Computed values

Calculations on gaseous Y(NHMe)3 (name: tris(methylamido)yttrium) with ωB97X-D3(BJ) yield a zero-point energy E<sub>ZP</sub> of 4.331 eV.
With ωB97X-D3(BJ), we obtain for gaseous Sb(NCO)3⁺ (doublet, cation of: tris(isocyanato)antimony) a zero-point energy E<sub>ZP</sub> of 1.092 eV.